Task: estimate the r2SCAN with spin–orbit coupling result for C13H10N4 (space group Cc, no. 9).
Answer: SOC-induced valence-band spin splitting 0.00 meV and spin-splitting energy ΔE (CB) 0.00 meV

Task: estimate the r2SCAN result for CaTaB4 (space group P6/mmm).
Answer: mean atoms-in-molecules (AIM) charge on Ca 1.21 e, mean atoms-in-molecules (AIM) charge on Ta 1.64 e and mean atoms-in-molecules (AIM) charge on B -0.71 e

Task: estimate the r2SCAN result for Ti2Rh5Sn (space group Pbam, no. 55).
Answer: worst-axis resistivity scaling figure of merit ρ_0 × λ 46.5 ×10⁻¹⁶ Ω m²

Q: What does r2SCAN+rVV10 give for Sr4Sn2Se9 (space group Pbam, no. 55)?
A: The electron density-of-states effective mass is 0.99 m_e, the effective conduction band density of states (300 K) is 2.5e+19 cm^-3, the spacing of the two lowest CBs is 0.00 eV, the hole effective mass is 2.7 m_e, the valence-band density-of-states effective mass is 3.5 m_e and the 300 K effective density of valence-band states N_V is 1.7e+20 cm^-3.

Task: estimate the r2SCAN+rVV10 result for C6H4ClN3O5 (space group P21/c, no. 14).
Answer: minimum C–H interatomic distance 1.08 angstrom, minimum O–N interatomic distance 1.22 angstrom, minimum C–N interatomic distance 1.30 angstrom, minimum C–O interatomic distance 1.32 angstrom, d_NN(C–C) 1.38 angstrom and minimum C–Cl interatomic distance 1.72 angstrom

Task: estimate the r2SCAN result for LiInW2O8 (space group C2/c).
Answer: In 5s orbital occupancy per atom 0.5, In 5s-band center vs. VBM (occupied states) -5.29 eV, In 5p orbital occupancy per atom 0.7, In 5p-band center vs. VBM (occupied states) -3.79 eV, W 5d orbital occupancy per atom 3.0 and W 5d-band center vs. VBM (occupied states) -3.95 eV

Task: estimate the HSE06 result for CsAg2SnCl8 (space group P-1, no. 2).
Answer: theoretical energy gap 0.74 eV

Task: estimate the r2SCAN result for Mg3Pd3Al (space group R-3m, no. 166).
Answer: reflectance dip wavelength 430 nm and reflectivity at the bottom of the spectral dip 37 %

Q: What does r2SCAN+rVV10 give for LiTlNbCl6 (space group P-31c)?
A: The electron density-of-states effective mass is 2.6 m_e, the effective conduction band density of states (300 K) is 1.1e+20 cm^-3, the energy of the next same-spin conduction band above the lowest conduction band is 0.04 eV, the absolute energy difference between the majority- and minority-spin conduction band edges is 0.45 eV, the hole effective mass is 12 m_e and the valence-band density-of-states effective mass is 9.5 m_e.

Task: estimate the r2SCAN result for Ca2Ag3Al4Sn (space group P-4m2, no. 115).
Answer: reflectivity at 450 nm 58 %, reflectivity at 550 nm 54 %, reflectivity at 633 nm 53 % and reflectivity at 650 nm 51 %

Task: estimate the r2SCAN with spin–orbit coupling result for Rb2TiSe3 (space group Cmcm, no. 63).
Answer: SOC-induced valence-band spin splitting 0.00 meV, VB spin-splitting coefficient α 0.00 eV Å, spin-splitting energy ΔE (CB) 0.00 meV and conduction-band spin-splitting coefficient α 0.00 eV Å

Q: What does r2SCAN give for La2Pt4AgZn3 (space group P-4m2, no. 115)?
A: The cell volume per atom is 19.5 Å^3/atom.